When C8H4Cr2O8P2 (space group Cmce, orthorhombic) is calculated with mBEEF (remark: doubtful: it includes the strain energy of another functional's geometry), the E_form is -0.6 eV per atom.
When gamma-Ti3O5 is calculated with DFT (r2SCAN), the E_form is -3.3 eV per atom. Experiment gives Ti3O5 (monoclinic, C2/m) a formation enthalpy of -2461 kJ/mol (298 K).